{"compound": "monoclinic CoNi3F4Br4", "space_group": "No. 8", "method": "r2SCAN+rVV10", "remark": "not the ground state", "mean Co–neighbor distance (3 nearest neighbors) [Å]": 2.072, "mean Ni–neighbor distance (3 nearest neighbors) [Å]": 2.061}